Calculated properties

## B3AlN2As2 in #6
PBEsol results
atomic volume: 10.9 Å^3/atom

## Fe2Ir5 in #71
r²SCAN results
remark: not the ground state
total magnetic moment per atom: 0.80 Bohr magnetons per atom

## Rb2K2AuBr2Cl in #10
HSE06 results
a-axis length: 8.335 Å
b-axis lattice constant: 4.782 Å
c-axis length: 8.363 Å
crystal density: 3.391 g cm⁻³
average nearest-neighbor distance ⟨dNN⟩: 3.367 Å
β angle of the conventional unit cell: 109.6 degrees

## AgCu3Au3In in #187, pressurized to 6 GPa
PBEsol results
theoretical band gap Eg: 0.00 eV

## WMnFeGa in #93
LDA results
remark: doubtful: it includes the strain energy of another functional's geometry
ΔEf: -0.09 eV atom⁻¹

## FeSbSe in P21/c, +2.4% biaxial strain in the (001) plane, other dimensions held
r²SCAN results
strain energy Es: 18.38 meV atom⁻¹
⟨σ∥⟩ (tension positive): 6.499 GPa

## RuBi2 in Fm-3m
PBEsol results
lowest Γ-point phonon frequency excluding acoustic modes (imaginary reported as negative): 111.5 1/cm

## VPdPt in Fddd
mBEEF results
remark: doubtful: it includes the strain energy of another functional's geometry
ΔEf: -0.53 eV atom⁻¹

## Hg2MgSeTe2 in P3m1
PBEsol results
C44: 11.34 GPa
Hill-averaged Poisson ratio: 0.358
vL (polycrystal): 2.999 km/s
polycrystalline shear wave velocity: 1.412 km/s
Debye temperature from elastic constants: 149.1 K

## Al2SbP in #122, pressurized to 2 GPa
PBEsol results
median optical transition energy E_med: 3.969 eV

## MgV2O2F8 in #12, +1% (001) biaxial strain
LDA results
theoretical lowest direct band-gap energy E_dir: 3.407 eV

## C14H14N4S6 in #2
HSE06+D3(BJ) results
remark: doubtful: it includes the strain energy of another functional's geometry
ΔEf: -0.02 eV atom⁻¹